KGdCr2O6 in P4/mmm, -3% biaxial strain in the (001) plane by PET-OMat-S (machine-learned potential) -> strain energy 15.47 meV/atom, mean biaxial stress (tension positive) -7.543 GPa
La2AlNiO6 in P4/mmm, +1% biaxial strain in the (001) plane, other dimensions held by SevenNet-0 (machine-learned potential) -> strain energy 2.803 meV/atom, mean biaxial stress (tension positive) 3.857 GPa
hexagonal WC in P-6m2, -1% biaxial strain in the (0001) plane by PET-OMat-S (machine-learned potential) -> strain energy 5.583 meV/atom, mean biaxial stress (tension positive) -8.622 GPa
M'-type YTaO4, -1.2% biaxial strain in the (001) plane by PET-OMat-S (machine-learned potential) -> strain energy 2.612 meV/atom, mean biaxial stress (tension positive) -2.870 GPa
GeS, sheet, -0.75% biaxial strain in its plane by DFT-PBE -> strain energy 0.712 meV/atom, mean in-plane stress (σ_xx + σ_yy)/2 (negative in compression) -0.371 N/m
WMoO5 in Amm2, -0.5% biaxial strain in the (100) plane by MACE-MPA-0 (machine-learned potential) -> strain energy 0.825 meV/atom, mean biaxial stress (tension positive) -1.855 GPa
Ba3ZrTi2O9 in P4/mmm, +3% shear strain between [100] and [001] by DFT-PBEsol -> strain energy 4.018 meV/atom, shearing stress 3.215 GPa
MnCoW2O8 in P2, -1.5% uniaxial strain along [001] by CHGNet 0.3.0 (machine-learned potential) -> strain energy 0.952 meV/atom, uniaxial stress σ (positive in tension) -1.678 GPa